Relaxed structures from a DFT study of interstitial O near the interface of SiO2 on Si(001)

They can include metastable forms and reference structures, such as a clean host or a free molecule. Learned potentials proposed many of the starting structures, and made any amorphous part.

A periodic cell (H6O87Si166, charge -2), relaxed in r2SCAN:
259
Lattice="12.1738 0 0 0 12.1738 0 -0.3008 0.1299 29.8115" pbc="T T T"
O 5.939 6.077 0.054
Si 9.326 11.236 0.098
O 3.787 1.391 0.172
Si 2.439 8.944 0.402
O 10.382 10.071 0.448
Si 2.241 0.921 0.535
Si 4.463 5.559 0.632
Si 11.716 7.664 0.611
Si 7.084 10.564 0.623
Si 5.262 1.92 0.684
Si 11.883 3.9 0.719
Si 7.423 6.617 0.65
Si 9.529 3.281 0.864
O 9.854 0.302 0.975
Si 2.303 10.979 1.669
Si 3.497 7.341 1.82
Si 6.086 0.082 1.916
Si 1.095 2.43 1.938
Si 7.173 8.582 1.917
Si 10.877 9.407 1.894
Si 8.368 4.963 1.998
Si 12.09 5.861 1.966
Si 4.797 3.737 2.052
Si 9.629 1.391 2.185
Si 0.479 10.387 3.122
Si 4.15 11.565 3.142
Si 5.303 8.007 3.235
Si 2.899 3.136 3.3
Si 10.197 5.573 3.331
Si 1.747 6.636 3.257
Si 9.015 9.085 3.311
Si 7.783 0.69 3.42
Si 11.545 1.776 3.418
Si 6.611 4.291 3.4
Si 1.11 8.547 4.54
Si 3.515 1.224 4.562
Si 10.787 3.686 4.611
Si 5.97 6.183 4.646
Si 4.732 9.805 4.629
Si 8.408 10.952 4.649
Si 2.347 4.903 4.724
Si 12.064 12.07 4.664
Si 7.162 2.482 4.778
Si 9.636 7.342 4.751
Si 1.713 0.558 5.944
Si 0.417 4.32 5.938
Si 5.303 1.837 6.037
Si 11.517 7.961 6.022
Si 2.917 9.162 5.983
Si 6.572 10.364 6.012
Si 10.221 11.539 6.031
Si 9.024 3.075 6.063
Si 4.19 5.527 6.056
Si 7.789 6.736 6.062
Si 0.806 2.362 7.149
Si 9.545 1.191 7.366
Si 4.888 3.72 7.399
Si 8.479 4.924 7.413
Si -0.045 6.122 7.383
Si 3.585 7.369 7.38
Si 7.205 8.567 7.406
Si 10.868 9.752 7.414
Si 2.332 10.981 7.374
Si 5.945 12.185 7.376
O 1.908 2.894 8.204
Si 7.757 0.623 8.746
Si 11.333 1.809 8.71
Si 6.682 4.312 8.786
Si 10.311 5.534 8.753
Si 1.788 6.722 8.756
Si 5.404 7.947 8.775
Si 9.041 9.149 8.777
Si 0.521 10.392 8.755
Si 4.147 11.589 8.755
Si 3.277 3.206 9
Si -0.063 0.073 10.099
Si 7.273 2.475 10.139
Si 10.938 3.694 10.092
Si 9.668 7.318 10.143
Si 1.143 8.554 10.093
Si 4.798 9.783 10.127
Si 8.449 11.005 10.111
Si 3.674 1.239 10.191
Si 2.493 5.012 10.246
Si 6.031 6.126 10.164
Si 1.772 0.693 11.475
Si 5.479 1.862 11.529
Si 9.114 3.119 11.476
Si 0.62 4.286 11.465
Si 7.855 6.704 11.531
Si 11.507 7.935 11.463
Si 2.968 9.157 11.459
Si 6.629 10.41 11.479
Si 10.287 11.638 11.457
Si 4.264 5.584 11.631
Si 9.718 1.307 12.83
Si -0.003 6.109 12.81
Si 7.217 8.57 12.81
Si 10.859 9.779 12.78
Si 2.352 10.991 12.772
Si 1.219 2.503 12.905
Si 4.85 3.666 12.892
Si 8.483 4.882 12.934
Si 3.578 7.414 12.929
Si 6.053 12.227 12.883
Si 9.021 9.22 14.148
Si 0.524 10.342 14.106
Si 7.884 0.757 14.206
Si 11.531 1.915 14.228
Si 10.393 5.535 14.208
Si 5.421 8.025 14.228
Si 4.166 11.574 14.152
Si 3.081 3.027 14.314
Si 6.622 4.249 14.315
Si 1.761 6.712 14.276
Si -0.071 12.169 15.437
Si 6.016 6.185 15.525
Si 9.755 7.424 15.465
Si 8.41 11.078 15.484
Si 10.955 3.727 15.643
Si 2.531 4.907 15.625
Si 1.079 8.566 15.577
Si 4.804 9.825 15.598
Si 3.615 1.12 15.656
Si 7.194 2.412 15.778
Si 7.982 6.603 16.682
Si 1.798 0.115 16.826
Si 2.854 9.38 16.844
Si 6.471 10.959 16.816
Si 10.32 11.459 16.756
Si 8.931 3.575 16.904
Si 0.705 4.332 16.937
Si 11.285 8.495 16.911
Si 5.573 1.073 17.017
Si 4.334 5.588 17.036
O 8.34 5.085 17.196
O 10.781 9.988 17.321
O 2.335 10.838 17.379
O 0.415 5.787 17.62
H 4.824 4.386 17.779
H 10.082 0.176 17.924
O 7.872 7.635 17.951
O 1.272 0.78 18.227
O 1.05 3.377 18.23
O 3.084 8.45 18.198
O 6.909 10.179 18.22
O 9.296 3.117 18.446
O 11.385 7.868 18.425
Si 4.155 7.316 18.663
Si 7.043 8.688 18.836
Si 11.742 6.367 18.856
O 10.397 5.507 19.05
O 5.551 8.086 18.999
Si 1.592 2.11 19.063
Si 4.624 1.376 19.201
O 3.202 2.203 19.272
Si 9.695 4.172 19.613
O 4.364 12.046 19.816
O 3.718 6.733 20.148
O 5.615 2.174 20.218
O 0.468 6.349 20.185
O 7.837 8.812 20.241
O 8.403 4.638 20.44
O 0.796 1.994 20.476
O 10.771 3.446 20.546
H 2.158 11.017 20.563
O 6.066 5.714 20.807
Si 3.484 11.402 21.036
O 10.592 0.89 21.143
O 7.994 1.474 21.068
H 2.413 7.984 21.125
O 8.73 11.151 21.139
Si 11.545 2.212 21.203
Si 4.706 6.366 21.395
Si 6.555 2.044 21.521
Si 7.276 4.931 21.53
Si 9.11 0.455 21.644
Si 8.128 9.707 21.55
Si 0.555 6.941 21.676
O 4.223 10.104 21.667
O 1.749 8.019 21.822
O 6.75 3.525 22.149
O 11.332 7.656 22.053
O 3.351 0.349 22.205
O 5.085 7.707 22.207
O 3.996 5.256 22.332
O 6.732 9.842 22.346
O 9.202 9.04 22.538
O 5.866 1.085 22.646
O 0.759 5.662 22.648
Si 5.242 9.269 22.588
O 11.78 2.641 22.749
O 7.788 5.86 22.758
Si 4.335 1.14 23.206
O 3.893 2.689 23.162
O 9.961 4.562 23.212
Si 10.403 8.235 23.226
O 9.015 0.557 23.26
Si 3.866 4.235 23.581
Si 10.994 3.506 23.869
Si 8.954 5.653 23.861
O 9.757 7.03 24.107
Si 1.064 5.303 24.184
O 11.3 9.15 24.224
O 4.963 9.437 24.185
O 2.443 4.494 24.288
O 11.282 0.228 24.452
Si 9.835 0.933 24.591
O 4.236 0.457 24.679
O 5.03 4.509 24.679
O 10.091 2.518 24.77
O -0.103 4.326 24.755
O 1.129 6.672 25.021
O 1.685 11.987 24.953
O 4.78 7.052 25.112
O 8.364 5.115 25.255
Si 5.416 8.503 25.437
O 7.044 8.484 25.575
Si 0.209 12.158 25.598
Si 11.167 9.381 25.833
Si 3.075 12.274 25.754
O 9.042 0.43 25.878
Si 4.923 5.625 25.852
O 9.57 9.427 26.067
O -0.259 10.754 26.299
O 0.301 1.324 26.543
Si 1.104 7.379 26.475
O 2.247 8.525 26.487
O 11.848 8.137 26.632
Si 8.054 9.255 26.595
O 2.893 1.392 26.719
Si 7.721 5.07 26.734
O 6.259 5.759 26.736
O 3.304 11 26.714
O 3.648 5.26 26.753
O 7.427 10.74 26.779
O 4.805 8.966 26.867
O 7.407 3.546 27.15
Si 8.244 12.083 27.165
Si 3.311 9.475 27.253
Si 1.541 1.927 27.452
O 1.734 3.548 27.59
O 1.359 6.205 27.576
O 7.232 1.03 27.714
O 8.709 5.859 27.745
Si 2.454 5.006 27.806
O 8.155 8.454 27.988
O 9.286 11.712 28.337
Si 7.246 2.507 28.376
Si 8.716 7.14 28.783
O 3.003 9.376 28.833
O 1.245 1.204 28.867
H -0.189 4.262 29.118
O 5.856 2.599 29.209
H 6.007 10.487 29.181
O 8.532 2.792 29.302
O 3.132 5.156 29.262
O 10.254 7.406 29.286
O 0.649 8.452 29.773

A periodic cell (H6O87Si166), relaxed in r2SCAN:
259
Lattice="12.1738 0 0 0 12.1738 0 -0.3008 0.1299 29.8115" pbc="T T T"
O 1.001 8.333 -0.003
O 6.014 6.069 0.083
Si 9.376 11.249 0.111
O 3.841 1.422 0.187
Si 2.497 8.957 0.393
Si 2.296 0.944 0.519
O 10.416 10.069 0.468
Si 4.525 5.556 0.62
Si 11.761 7.681 0.624
Si 7.134 10.566 0.629
Si 5.326 1.932 0.68
Si 11.939 3.906 0.724
Si 7.497 6.617 0.665
Si 9.593 3.278 0.884
O 9.911 0.288 1.026
Si 2.365 11.009 1.643
Si 3.566 7.346 1.801
Si 6.138 0.088 1.915
Si 1.141 2.434 1.95
Si 7.24 8.586 1.931
Si 10.934 9.435 1.914
Si 8.449 4.963 2.027
Si 12.135 5.869 1.971
Si 4.87 3.741 2.052
Si 9.687 1.394 2.218
Si 0.552 10.477 3.099
Si 4.199 11.571 3.137
Si 1.81 6.653 3.224
Si 5.362 8.008 3.239
Si 2.97 3.137 3.283
Si 9.073 9.081 3.339
Si 7.827 0.69 3.433
Si 6.681 4.285 3.407
Si 10.28 5.559 3.378
Si 11.597 1.796 3.46
Si 1.215 8.628 4.431
Si 3.563 1.224 4.559
Si 6.045 6.181 4.644
Si 4.794 9.815 4.616
Si 10.892 3.696 4.706
Si 2.436 4.921 4.67
Si 8.468 10.958 4.667
Si -0.033 12.112 4.719
Si 7.226 2.481 4.792
Si 9.71 7.335 4.774
Si 11.648 8.07 5.881
Si 1.79 0.612 6.019
Si 5.343 1.831 6.023
Si 0.605 4.291 5.982
Si 4.242 5.529 6.03
Si 2.97 9.175 5.95
Si 6.625 10.368 6.014
Si 9.073 3.074 6.103
Si 7.844 6.726 6.085
Si 10.279 11.543 6.055
Si 0.227 6.263 7.154
Si 9.658 1.212 7.404
Si 1.121 2.452 7.369
Si 4.717 3.652 7.383
Si 3.65 7.379 7.356
Si 7.239 8.56 7.417
Si 10.912 9.727 7.41
Si 2.368 10.964 7.376
Si 5.987 12.186 7.383
Si 8.287 4.84 7.456
O 11.013 6.129 7.979
Si 7.813 0.623 8.748
Si 11.469 1.852 8.749
Si 2.916 3.058 8.749
Si 1.864 6.751 8.731
Si 6.488 4.229 8.796
Si 5.429 7.948 8.777
Si 9.067 9.112 8.785
Si 0.54 10.389 8.756
Si 4.171 11.565 8.753
Si 9.94 5.44 8.98
Si -0.089 0.044 10.118
Si 3.54 1.231 10.101
Si 7.196 2.431 10.137
Si 2.345 4.891 10.11
Si 1.102 8.527 10.082
Si 4.768 9.755 10.128
Si 8.428 10.972 10.105
Si 10.843 3.638 10.171
Si 5.94 6.084 10.159
Si 9.499 7.311 10.277
Si 1.724 0.65 11.493
Si 5.359 1.827 11.47
Si 9.006 3.068 11.519
Si 0.534 4.277 11.481
Si 4.123 5.485 11.543
Si 11.447 7.899 11.463
Si 2.917 9.123 11.45
Si 6.59 10.384 11.477
Si 10.242 11.614 11.464
Si 7.701 6.682 11.617
Si -0.066 6.091 12.832
Si 10.811 9.75 12.775
Si 2.305 10.947 12.781
Si 5.968 12.206 12.849
Si 9.645 1.266 12.855
Si 1.163 2.479 12.898
Si 4.778 3.627 12.868
Si 3.492 7.341 12.877
Si 7.113 8.562 12.862
Si 8.403 4.848 12.963
Si 8.964 9.187 14.139
Si 0.472 10.313 14.107
Si 7.796 0.724 14.191
Si 11.47 1.896 14.223
Si 10.325 5.502 14.212
Si 5.309 7.979 14.225
Si 4.111 11.535 14.152
Si 3.022 3 14.304
Si 6.539 4.209 14.315
Si 1.702 6.689 14.274
Si -0.127 12.147 15.431
Si 5.942 6.153 15.524
Si 9.693 7.394 15.462
Si 8.341 11.048 15.466
Si 3.564 1.088 15.645
Si 2.482 4.883 15.618
Si 1.021 8.54 15.585
Si 4.726 9.783 15.602
Si 10.902 3.701 15.658
Si 7.125 2.378 15.773
Si 7.915 6.58 16.677
Si 10.253 11.437 16.743
Si 1.741 0.102 16.828
Si 6.415 10.915 16.809
Si 8.868 3.542 16.908
Si 0.662 4.324 16.945
Si 11.223 8.461 16.914
Si 2.786 9.355 16.864
Si 5.516 1.038 17.016
Si 4.271 5.565 17.05
O 8.267 5.052 17.154
O 10.708 9.958 17.284
O 2.265 10.819 17.369
O 0.381 5.792 17.598
H 4.754 4.343 17.761
H 10.013 0.155 17.908
O 7.819 7.613 17.938
O 1.231 0.788 18.214
O 1.03 3.375 18.226
O 3.029 8.422 18.205
O 6.865 10.154 18.207
O 9.22 3.092 18.446
O 11.326 7.845 18.425
Si 4.112 7.299 18.682
Si 7.005 8.668 18.841
Si 11.7 6.342 18.853
O 10.363 5.46 18.991
O 5.508 8.075 18.985
Si 1.574 2.107 19.065
Si 4.598 1.348 19.213
O 3.187 2.192 19.249
Si 9.662 4.144 19.608
O 4.319 12.022 19.812
O 5.618 2.14 20.196
O 0.417 6.312 20.181
O 3.695 6.714 20.163
O 7.818 8.805 20.228
O 8.392 4.642 20.444
O 0.79 1.988 20.476
O 10.757 3.418 20.511
H 2.126 11.008 20.598
O 6.057 5.722 20.803
O 10.592 0.873 21.142
O 8.005 1.484 21.075
H 2.407 7.954 21.107
O 8.709 11.153 21.113
Si 3.456 11.393 21.059
Si 11.535 2.201 21.199
Si 4.698 6.36 21.409
Si 6.553 2.035 21.512
Si 7.26 4.93 21.533
Si 8.12 9.707 21.538
Si 9.108 0.444 21.645
Si 0.538 6.928 21.667
O 4.207 10.103 21.686
O 1.712 8.03 21.769
O 6.722 3.522 22.13
O 11.316 7.635 22.053
O 3.346 0.357 22.209
O 5.069 7.709 22.206
O 4.001 5.251 22.349
O 6.725 9.836 22.332
O 9.208 9.052 22.517
O 5.869 1.07 22.63
O 0.785 5.663 22.646
Si 5.238 9.269 22.595
O 11.773 2.654 22.733
O 7.771 5.851 22.766
Si 4.345 1.136 23.206
O 3.909 2.685 23.17
O 9.97 4.584 23.197
Si 10.398 8.242 23.22
O 9.025 0.527 23.262
Si 3.878 4.228 23.597
Si 10.991 3.518 23.857
Si 8.955 5.662 23.855
O 9.735 7.051 24.105
Si 1.077 5.297 24.185
O 11.304 9.151 24.216
O 4.985 9.437 24.195
O 2.453 4.483 24.304
O 11.309 0.252 24.445
Si 9.851 0.934 24.582
O 4.264 0.45 24.678
O 10.08 2.526 24.746
O -0.101 4.327 24.747
O 5.049 4.503 24.689
O 1.149 6.662 25.031
O 1.711 12.002 24.951
O 4.835 7.05 25.117
O 8.391 5.118 25.258
Si 5.453 8.507 25.442
O 7.08 8.496 25.591
Si 0.233 12.171 25.591
Si 11.196 9.387 25.825
Si 3.101 12.28 25.751
O 9.082 0.43 25.887
Si 4.962 5.623 25.857
O 9.603 9.435 26.086
O -0.232 10.764 26.286
O 0.328 1.333 26.548
Si 1.132 7.382 26.475
O 2.279 8.525 26.486
O 11.881 8.148 26.632
Si 8.089 9.264 26.61
O 2.925 1.402 26.718
Si 7.766 5.077 26.738
O 3.327 11.008 26.717
O 3.683 5.28 26.76
O 6.293 5.741 26.755
O 7.468 10.748 26.816
O 4.837 8.971 26.871
O 7.489 3.551 27.172
Si 3.342 9.481 27.24
Si 8.294 12.09 27.177
Si 1.572 1.943 27.438
O 1.766 3.564 27.594
O 1.395 6.222 27.596
O 7.286 1.034 27.742
O 8.755 5.875 27.75
Si 2.49 5.02 27.806
O 8.191 8.467 28.011
Si 7.314 2.514 28.388
O 9.339 11.734 28.359
Si 8.768 7.152 28.782
O 3.043 9.386 28.828
O 1.288 1.234 28.869
H -0.132 4.268 29.127
O 5.922 2.62 29.223
H 6.045 10.472 29.2
O 8.592 2.784 29.336
O 3.183 5.155 29.267
O 10.3 7.424 29.308

A periodic cell (H6O87Si166), relaxed in r2SCAN:
259
Lattice="12.1738 0 0 0 12.1738 0 -0.3008 0.1299 29.8115" pbc="T T T"
O 5.956 6.053 0.081
Si 9.347 11.242 0.099
O 3.792 1.381 0.196
Si 2.45 8.943 0.391
Si 2.243 0.917 0.528
O 10.407 10.082 0.464
Si 4.468 5.542 0.624
Si 11.719 7.671 0.618
Si 7.101 10.555 0.61
Si 5.272 1.913 0.679
Si 11.891 3.901 0.719
Si 7.442 6.604 0.651
Si 9.543 3.276 0.881
O 9.865 0.296 1.003
Si 2.307 10.974 1.668
Si 3.499 7.331 1.807
Si 6.095 0.068 1.902
Si 1.097 2.427 1.938
Si 7.181 8.572 1.907
Si 10.895 9.423 1.909
Si 8.396 4.958 2.021
Si 12.085 5.861 1.969
Si 4.801 3.726 2.053
Si 9.643 1.386 2.207
Si 4.157 11.554 3.134
Si 1.746 6.635 3.245
Si 5.3 8.004 3.218
Si 0.501 10.411 3.153
Si 2.9 3.134 3.303
Si 9.019 9.065 3.301
Si 7.782 0.675 3.414
Si 11.563 1.775 3.438
Si 6.619 4.279 3.39
Si 10.23 5.548 3.373
Si 1.108 8.542 4.534
Si 3.523 1.214 4.55
Si 5.958 6.176 4.616
Si 4.731 9.794 4.615
Si 8.408 10.927 4.627
Si 10.855 3.672 4.68
Si 2.342 4.913 4.708
Si 12.108 12.102 4.712
Si 7.172 2.472 4.762
Si 9.637 7.334 4.753
Si 1.761 0.61 6.015
Si 5.307 1.829 6.01
Si 9.03 3.06 6.046
Si 0.5 4.301 6.033
Si 4.174 5.527 6.026
Si 7.762 6.736 6.026
Si 11.512 7.962 6.019
Si 2.911 9.153 5.965
Si 6.574 10.353 5.995
Si 10.225 11.505 5.992
Si 9.592 1.162 7.307
Si 1.105 2.457 7.364
Si 4.733 3.672 7.369
Si 8.367 4.898 7.364
Si 12.091 6.122 7.391
Si 3.552 7.352 7.373
Si 7.196 8.552 7.403
Si 10.87 9.752 7.416
Si 2.338 10.964 7.375
Si 5.952 12.178 7.36
Si 11.399 1.778 8.624
Si 7.782 0.615 8.712
Si 6.559 4.269 8.743
Si 10.202 5.536 8.682
Si 4.149 11.568 8.745
Si 2.923 3.081 8.751
Si 1.747 6.73 8.758
Si 5.381 7.938 8.765
Si 9.04 9.137 8.773
Si 0.518 10.41 8.766
Si 10.586 3.568 9.888
Si -0.103 0.082 10.116
Si 3.52 1.238 10.091
Si 7.117 2.42 10.083
Si 2.478 4.946 10.13
Si 6.029 6.109 10.133
Si 9.661 7.3 10.138
Si 1.137 8.565 10.096
Si 4.786 9.769 10.117
Si 8.426 10.995 10.095
O 11.811 3.718 10.937
Si 8.908 3.064 11.425
Si 1.725 0.692 11.499
Si 5.329 1.829 11.456
Si 7.846 6.692 11.511
Si 11.51 7.928 11.464
Si 2.96 9.151 11.455
Si 6.61 10.4 11.465
Si 10.248 11.631 11.453
Si 4.249 5.529 11.551
Si 0.895 4.367 11.723
Si 6.008 0.058 12.835
Si 9.699 1.326 12.797
Si 7.21 8.561 12.794
Si 10.85 9.775 12.765
Si 2.346 10.984 12.774
Si 4.849 3.648 12.872
Si 8.477 4.868 12.903
Si 0.055 6.182 12.899
Si 3.569 7.376 12.881
Si 1.345 2.482 13.031
Si 9.016 9.203 14.122
Si 0.519 10.337 14.095
Si 7.859 0.762 14.156
Si 11.537 1.934 14.2
Si 10.402 5.508 14.183
Si 5.409 7.999 14.192
Si 4.161 11.566 14.152
Si 6.627 4.235 14.294
Si 1.808 6.755 14.335
Si 3.171 3.014 14.4
Si 9.749 7.403 15.436
Si 8.398 11.077 15.43
Si -0.072 12.174 15.413
Si 6.009 6.172 15.506
Si 10.966 3.72 15.649
Si 1.088 8.597 15.61
Si 4.803 9.802 15.58
Si 3.666 1.098 15.693
Si 2.558 4.914 15.659
Si 7.194 2.395 15.763
Si 7.978 6.592 16.665
Si 10.306 11.46 16.717
Si 1.8 0.136 16.824
Si 6.491 10.932 16.799
Si 8.935 3.557 16.898
Si 11.268 8.481 16.9
Si 2.862 9.401 16.868
Si 5.608 1.043 17.046
Si 0.716 4.346 16.956
O 8.331 5.066 17.142
Si 4.355 5.6 17.061
O 10.742 9.976 17.26
O 2.362 10.871 17.378
O 0.405 5.811 17.599
H 4.851 4.387 17.778
H 10.055 0.176 17.883
O 7.873 7.611 17.935
O 1.239 0.814 18.195
O 1.069 3.402 18.245
O 3.1 8.46 18.204
O 6.95 10.157 18.186
O 9.28 3.108 18.438
O 11.348 7.866 18.413
Si 4.175 7.332 18.685
Si 7.071 8.677 18.837
Si 11.725 6.367 18.852
O 10.391 5.485 19.01
O 5.569 8.103 19.001
Si 1.597 2.115 19.067
Si 4.635 1.351 19.225
O 3.213 2.177 19.242
Si 9.697 4.158 19.61
O 4.369 12.021 19.821
O 5.618 2.162 20.229
O 0.449 6.352 20.176
O 3.733 6.737 20.154
O 7.875 8.808 20.228
O 8.412 4.635 20.438
O 0.809 1.988 20.476
O 10.789 3.436 20.521
H 2.157 11.018 20.573
O 6.076 5.711 20.801
O 10.601 0.886 21.136
O 8.004 1.471 21.066
H 2.424 7.977 21.129
O 8.741 11.148 21.131
Si 3.485 11.387 21.053
Si 11.554 2.206 21.202
Si 4.72 6.357 21.404
Si 6.567 2.038 21.532
Si 7.285 4.928 21.532
Si 8.143 9.705 21.548
Si 9.12 0.451 21.644
Si 0.552 6.942 21.672
O 4.215 10.084 21.675
O 1.738 8.029 21.803
O 6.759 3.523 22.148
O 11.329 7.652 22.054
O 3.369 0.343 22.21
O 5.096 7.696 22.216
O 4.006 5.244 22.329
O 6.733 9.836 22.318
O 9.205 9.041 22.547
O 0.773 5.662 22.639
Si 5.251 9.26 22.591
O 5.881 1.079 22.656
O 11.786 2.643 22.743
O 7.795 5.859 22.757
Si 4.35 1.135 23.215
O 3.904 2.682 23.167
O 9.968 4.562 23.206
Si 10.407 8.234 23.232
O 9.024 0.553 23.258
Si 3.876 4.228 23.584
Si 11.001 3.507 23.866
Si 8.962 5.651 23.86
O 9.761 7.029 24.113
Si 1.073 5.302 24.177
O 11.306 9.146 24.23
O 4.988 9.433 24.189
O 2.453 4.494 24.289
O 11.288 0.224 24.454
Si 9.844 0.933 24.589
O 4.249 0.454 24.688
O -0.095 4.327 24.749
O 5.041 4.507 24.68
O 10.1 2.518 24.767
O 1.139 6.669 25.02
O 1.695 11.99 24.956
O 4.795 7.049 25.124
O 8.375 5.11 25.256
Si 5.432 8.501 25.443
O 7.06 8.479 25.59
Si 0.216 12.153 25.597
Si 11.18 9.377 25.837
Si 3.083 12.274 25.757
O 9.049 0.435 25.882
Si 4.936 5.618 25.855
O 9.584 9.423 26.087
O -0.246 10.751 26.304
O 0.304 1.319 26.547
Si 1.114 7.375 26.471
O 2.259 8.52 26.492
O 11.861 8.134 26.64
Si 8.067 9.255 26.604
O 2.9 1.391 26.729
Si 7.737 5.067 26.732
O 6.271 5.744 26.747
O 3.309 11.002 26.724
O 3.665 5.251 26.761
O 7.443 10.74 26.798
O 4.818 8.97 26.872
O 7.441 3.543 27.168
Si 3.322 9.475 27.247
Si 8.261 12.086 27.168
Si 1.543 1.925 27.445
O 1.733 3.546 27.598
O 1.372 6.205 27.581
O 7.248 1.024 27.738
O 8.725 5.861 27.747
Si 2.461 5.001 27.799
O 8.16 8.461 28.008
O 9.306 11.723 28.347
Si 7.263 2.505 28.385
Si 8.725 7.141 28.777
O 3.014 9.377 28.835
O 1.247 1.209 28.871
H -0.181 4.269 29.121
O 5.869 2.602 29.221
H 6.02 10.47 29.175
O 8.537 2.783 29.335
O 3.137 5.141 29.266
O 10.254 7.413 29.309
O 0.655 8.451 29.795
